We ran DFT (LDA) on Nb2NiAl3 [P63/mmc] and found that its mean density of states in a window of roughly ±0.4 eV centred on EF is 0.504 states/eV per atom.
When Hf6Co4Cu5Au [Amm2] is calculated with OFR2, the mean density of states in a window of roughly ±0.4 eV centred on EF is 0.710 states/eV per atom.
When Cu2ZnGeSTe3 [Amm2, No. 38] (external pressure of 1.5 GPa) is calculated with WC, the mean density of states in a window of roughly ±0.4 eV centred on EF is 0.349 states/eV per atom.
We ran vdW-DF-cx on MnIrO4 [P21] and found that its mean density of states in a window of roughly ±0.4 eV centred on EF is 0.516 states/eV per atom, its spin polarisation in the vicinity of the Fermi level is 24.11 % and its largest local spin magnetic moment μ_spin is 2.861 μB.
When CMn2 [C2/m, No. 12] (↑↑↓↓) is calculated with DFT-r2SCAN, the mean density of states in a window of roughly ±0.4 eV centred on EF is 0.516 states/eV per atom and the largest local spin magnetic moment μ_spin is 2.440 μB.
We ran DFT (LDA) on Nb2SSeTe2 [P3m1, No. 156] (-0.5% equibiaxial strain in (0001)) and found that its mean density of states in a window of roughly ±0.4 eV centred on EF is 0.782 states/eV per atom.
When TiNbAl6 [Cmme] (at 4 GPa) is calculated with DFT-PBEsol, the mean density of states in a window of roughly ±0.4 eV centred on EF is 0.305 states/eV per atom.
When ordered Ag4Al1.5Ga1.5 [Pm, No. 6] (Pm-ordered, unlike-pair fraction 67%) is calculated with BLYP, the mean density of states in a window of roughly ±0.4 eV centred on EF is 0.286 states/eV per atom.